Calculated properties

H-decorated O vacancy near the interface of amorphous SiO<sub>2</sub> on amorphous InGaZnO<sub>4</sub>, 2.2 Å into the amorphous InGaZnO4 from interface 1
functional: HISS
remark: one site in one model; the glass itself may hold the carrier; the passivant doesn't stay bonded at the defect; includes a wider rearrangement of the stack; its depth differs with its charge; the same calculation in HSE06 missed its lab check
(+3/+1) charge transition level above the VBM of amorphous InGaZnO<sub>4</sub>: 3.30 eV

an O vacancy with added 2 H near the interface of amorphous Al2O3 on amorphous InGaZnO4, 1.5 Å into the amorphous InGaZnO4 from interface 1
functional: r2SCAN
remark: one site in one model; one charge is only metastable; the passivant doesn't stay bonded at the defect; includes a wider rearrangement of the stack; the same calculation in HSE06 missed its lab check
(+4/+3) charge transition level above the VBM of amorphous InGaZnO<sub>4</sub>: 2.83 eV

near-interface oxygen vacancy in a-HfO<sub>2</sub>/a-InGaZnO<sub>4</sub>, 0.1 Å into the amorphous InGaZnO4 from interface 2, at a site bonded to 2 Hf + 1 In + 1 Zn
functional: HISS
remark: one site in one model; one charge is only metastable; the glass itself may hold the carrier; a nearby site is lower; a lower state of another sort isn't counted; a lower structure may be missing; the same calculation in HSE06 missed its lab check
(+2/0) charge transition level above the VBM of amorphous InGaZnO<sub>4</sub>: 4.46 eV